Simulation summary

orthorhombic HgZnTe2 (mercury zinc telluride) (space group No. 33) | r2SCAN+rVV10 | modulus of elasticity in shear: 18 GPa | E-modulus: 48 GPa
tetragonal Lu2Mo2O7 (lutetium molybdenum oxide) (space group No. 88) | r2SCAN+U | modulus of elasticity in shear: 93 GPa | E-modulus: 241 GPa